Calculated properties

Mo(110) with no preadsorbed species, band of the W-F stretch of F bonded to W (one mode per cell) at the reacting site after the step WF6 → WF5* + F*, cell area 1.1 nm² by DFT-PBEsol (remark: the product may have lower forms) => mean length of the stretching bonds 1.912 Å
polar orthorhombic (Pca21) ZrO2 with Ce on 12.5% of the cation sites, (001) film at +2% biaxial strain, one quasi-random Zr28Ce4O64 cell, uniform polarization reversal with oxygen crossing the cation planes, through Pbcm by r2SCAN+rVV10 (remark: not checked against measurements) => switching barrier 137.1 meV per formula unit, energy of the reversed state relative to the start, with the dopants left in place -0.2 meV per formula unit, spontaneous polarization (half the charge switched along c) 73.5 μC/cm²
surface reaction RuCl₄(ads) + AlCl₃(ads) → AlCl₄(ads) + RuCl₃(ads) on Al/Ru-terminated RuAl(110) by rev-vdW-DF2 (remark: this method puts whole depositions too far uphill) => reaction energy (each species adsorbed separately) 0.87 eV
bare Rh(111), C atom (in C2H4; bonded to 2 H and C, and to Rh of the surface; one of 2 alike) of the adsorbed product of the step Et* → CH2=CH2* + H* (earlier: Et is adsorbed alone), coverage 1.01 per nm² by PBEsol ΔSCF on r2SCAN+rVV10 geometries (remark: the product may have lower forms) => core-level C 1s binding energy (from the Fermi level, calibrated to one measured line) 283.77 eV
the reaction MoO2Br2* → MoO2Br* + Br* on Si-terminated Mo3Si(110) precovered with 11.8 O per nm², 1.35 nm² cell by rev-vdW-DF2 (remark: this method missed its lab check on clean surfaces' barriers; the layer has a lower arrangement that the search missed; the saddle has no imaginary mode on a rigid slab; the surface itself rearranges; the layer rearranges into a higher form than its reference, and a lower one may exist; any barrier to entering the layer is left out) => energy of the transition state relative to the gas-phase reactant -1.81 eV
rhombohedral LaAlO3 (R-3c), Mg on Al's site next to interstitial H, in its lowest form at each charge by HSEsol (remark: rough, as the host's stress is far from linear; not checked against measurements) => relaxation volume (charge -2, Fermi level at the valence band top) 14.4 Å³, relaxation volume (charge -2, Fermi level at the conduction band bottom) 17.9 Å³, slope of the formation energy with tensile biaxial strain in the (001) plane (charge -2, Fermi level at the valence band top) -259 meV/%, slope of the formation energy with tensile strain under uniaxial stress along [100] (charge -2, Fermi level at the valence band top, minimum over orientations) -245 meV/%, slope of the formation energy with tensile strain under uniaxial stress along [100] (charge -2, Fermi level at the valence band top, maximum over orientations) 62 meV/%
one Ir adatom at the triangular-microfaceted B step of the Pd(111) surface by transition-state theory on r2SCAN+rVV10 with PBEsol's prefactor (remark: this method missed its lab check on barriers; the adatom is metastable, as it's lower once it enters or rearranges the surface; the slab's magnetism may be an artefact; the prefactor is assumed, and may be tenfold off; only a scale, as the barrier is under 3 kT) => rate per path of descending the step by exchange (25 °C) 1.1e+12 s⁻¹, rate per path of descending the step by exchange (100 °C) 1.3e+12 s⁻¹, rate per path of descending the step by exchange (250 °C) 1.5e+12 s⁻¹, rate per path of descending the step by exchange (400 °C) 1.6e+12 s⁻¹
amorphous In-Ga-Zn oxide (In:Ga:Zn = 1:4:1), O atom (bonded to 2 In and 2 Ga at 1.97 to 2.16 Å), defect-free, quenched sample 3 by r2SCAN with semicore states (remark: such values missed their lab check; a learned potential made the glass) => quadrupole coupling C_Q of ¹⁷O -2.81 MHz
initially bare diamond(100), with symmetric dimers (2×1), after adsorbing 7.9 HF per nm², removal of one surface atom as CF(g), 1.01 nm² surface cell by r2SCAN+rVV10 (remark: not checked against measurements; an upper bound; r2SCAN+rVV10's magnetism here may be an artefact) => removal energy (at the easiest site found, with any ligands taken from the surface) 9.17 eV
gaseous TeMe(CF3), name: methyl(trifluoromethyl)tellurium by binary-encounter-Bethe (BEB) theory on G0W0 levels//ωB97X-D3(BJ) (remark: not checked against measurements) => total electron-impact ionization cross section at 10 eV 0.381 Å², total electron-impact ionization cross section at 12 eV 0.986 Å², total electron-impact ionization cross section at 15 eV 2.12 Å², total electron-impact ionization cross section at 20 eV 4.43 Å², total electron-impact ionization cross section at 30 eV 8.28 Å², total electron-impact ionization cross section at 50 eV 11.7 Å²
H:Si(100)-2×1 with both atoms of every dimer singly terminated, reaction Si-H* + AlH3(NMe3) → Si-AlH2(NMe3)* + H2 (ligand exchange on a hydrogen-ended surface), 1.18 nm² supercell by RPBE//r2SCAN+rVV10 (remark: not checked against measurements) => activation barrier (from the adsorbed state) 1.11 eV, transition-state energy (relative to the separated reactants) 1.37 eV, reverse barrier (from the adsorbed products) 1.16 eV
single Ti adatom on 3% biaxially tensile-strained Au(111) by r2SCAN+rVV10 (remark: not checked against measurements; the adatom is metastable, as it's lower once it enters or rearranges the surface; functionals disagree on its spin) => hopping diffusion barrier in the easiest direction 0.124 eV, barrier for exchange with a surface atom 0.085 eV
wurtzite AlN with Zn on 16.7% of the cation sites and Ti on 16.7% of the cation sites, (0001) film at -1% biaxial strain, one quasi-random Al32Zn8Ti8N48 cell, uniform polarization reversal through the layered hexagonal structure by HSE06 on r2SCAN+rVV10 geometries (remark: not checked against measurements) => switching barrier 403.7 meV per formula unit
reaction of the HF₂⁻ anion with Si(OSiH₃)(OH)₂–OSiH₃ (model compound for SiO₂) that cleaves the Si–O linkage in water, with 2 extra explicit water molecules and 1 M etchant, via an associative route by ωB97M-V/SMD//B3LYP-D4 (remark: this method missed its lab check) => Gibbs energy of the reactant complex relative to the separated reactants (25 °C) 11.4 kJ/mol, Gibbs energy of the first transition state relative to the separated reactants (Si-F forms, 25 °C) 43.3 kJ/mol, Gibbs energy of the first intermediate relative to the separated reactants (adduct, 25 °C) 31.7 kJ/mol, Gibbs energy of the second intermediate relative to the separated reactants (adduct, 25 °C) 34.3 kJ/mol, Gibbs energy of the third transition state relative to the separated reactants (Si-O breaks, 25 °C) 37.3 kJ/mol, Gibbs energy of the product complex relative to the separated reactants (25 °C) 13.5 kJ/mol
cubic aluminum arsenide (F4̄3m), knocked-on arsenic atom, 17.2 eV transferred to an atom coordinated to 4 Al, single event, 144 atoms per cell, 0 K, initial momentum along [0.75 0.4 1], 54° off the direction to a bonded atom, As lying 3.8 Å downrange at a lateral offset of 1.4 Å by r2SCAN molecular dynamics => kinetic energy of the struck atom (at 674.3 fs) 0.04 eV
HfZrO4 (Pc), Ga on Hf's site next to La on Zr's site, polar orthorhombic phase, Hf and Zr in alternate (001) planes, charge -1, spin 1/2, about C1 symmetry, nucleus: Ga with 5 O at 1.89 to 2.10 Å, part of the defect, 2.69 Å from the atom with the most spin by DD-PBE0 on HSE06 geometries (remark: this charge is never the stable one; the isotropic part lacks core polarization) => isotropic ⁶⁹Ga hyperfine coupling a -27.4 MHz, axial ⁶⁹Ga hyperfine coupling b (A∥ = a + 2b) 0.30 MHz
freestanding (101̄0)-oriented α-Ga₂O₃ (corundum structure, R3̄c) film 10 cation layers thick, H₂O adsorbed on both surfaces at 7 per 67 Å² each, indexed to lattice parameters 5.0, 5.0 and 13.4 Å by r2SCAN+rVV10 (remark: not checked against measurements; some molecules are loosely bound and turn easily; sensitive to the arrangement of H) => spacing between cation layers 1 and 2 (counted from the face with the higher vacuum level) 1.478 Å, spacing between cation layers 2 and 3 (counted from the face with the higher vacuum level) 1.425 Å, spacing between cation layers 3 and 4 (counted from the face with the higher vacuum level) 1.448 Å, spacing between cation layers 4 and 5 (counted from the face with the higher vacuum level) 1.432 Å, spacing between cation layers 5 and 6 (counted from the face with the higher vacuum level) 1.445 Å, spacing between cation layers 6 and 7 (counted from the face with the higher vacuum level) 1.431 Å
Cu_Ta in a-Ta₄N₅, mean across local environments, one per site by PBEsol on r2SCAN geometries (remark: not checked against measurements; a learned potential made the glass; some hops differ from the host atom's; only 1 site gave a value; sites were chosen for an easy hop of the host's atom) => binding energy to a neighbouring Ta vacancy (positive if they attract) -0.96 eV
β-Si₃N₄(0001) (NH₂: 6.0 nm⁻², NH: 6.0 nm⁻²), band of the wag of NH2 bonded to two Si (one mode per cell) at the reacting site before the step N-MoF5* + NH3 → N-MoF4(NH2)* + HF (earlier: MoF6 binds at N-H and loses F as HF; one surface proton had also moved), cell area 1.5 nm² by rev-vdW-DF2 (remark: not checked against measurements) => infrared intensity (per cell, field normal to the surface) 14 km/mol
V_O near the interface of m-HfO₂ (001) over amorphous SiO₂, 0.7 Å from interface 1 in m-HfO₂ by DFT-r2SCAN (remark: one site in one model; a metastable level in HSE06; the defect moves or rebonds away from this site; the same calculation in HSE06 missed its lab check) => transition level above valence band of monoclinic HfO2 (+2/+1) 4.03 eV
hydroxylated monoclinic HfO₂ (1̄11) facet with 2.3 terminal OH and 2.3 μ-OH groups per nm², C atom (bonded to 3 H and Si; C-Si 1.85 Å) of intact adsorbed SiMe2Cl2, surface coverage 0.76 nm⁻² by PBEsol ΔSCF on r2SCAN+rVV10 geometries (remark: its lab check passed, but had no case like this; partly dissociated, with a bond stretched by over 18%; at best metastable, as a reacted form is lower) => core-level C 1s binding energy (from the vacuum level of the adsorbate-free surface, calibrated to one measured line) 289.32 eV
bare (111)-oriented aluminum surface, ordered monolayer of the alcohol C12H26O (R-OH → RO* + ½ H2, R = dodecyl), Γ = 4.15 molecules nm⁻², 2/cell by rev-vdW-DF2 (remark: this kind of calculation missed its lab check; such tilts were far too large) => mean tilt of the tails from the surface normal 41.5 degrees
rutile tin dioxide, Ga-for-Sn substitution, net magnetization 2 μB (q = +1), 1 μB (q = 0), metastable geometry for q = 0 by HISS (remark: such values missed their lab check) => emission width at 0 K (electron capture at charge +1) 0.55 eV
first transition state in the aqueous cleavage of the Si-O bond of SiF3-OAl(OH)2(H2O) (a cluster model of a silicate of Al) by water (helped by H3PO4), 3 further explicit waters, etchant at 1 mol/L, associative path; at this point: Si-O forms and H transfer by B3LYP-D4/C-PCM => Si-O distance (bond to the leaving group) 1.569 Å, magnitude of the imaginary frequency 196 cm-1, Si-O distance (forming bond) 2.216 Å, angle between the forming bond and the bond to the leaving group 86 degrees